Computed values

NiAl (R-3m) by optB88-vdW → density of states N(E) averaged over approximately EF ± 0.2 eV 0.389 states/eV per atom, mean Fermi speed 6.573 10⁵ m/s
TiAg2In (Fm-3m) by MS2 → density of states N(E) averaged over approximately EF ± 0.2 eV 0.542 states/eV per atom, mean Fermi speed 4.033 10⁵ m/s
cubic zirconium carbide (ZrC) (Fm-3m), with the lattice vectors of TiC by DFT-r2SCAN → density of states N(E) averaged over approximately EF ± 0.2 eV 0.112 states/eV per atom, free-carrier plasma energy averaged over all directions 3.742 eV, (ρλ)_avg over directions 25.88 10⁻¹⁶ Ω m²
fluorite-type PtAl2 (Fm-3m), at 4.5 GPa by PBEsol+SOC → density of states N(E) averaged over approximately EF ± 0.2 eV 0.382 states/eV per atom, mean Fermi speed 9.619 10⁵ m/s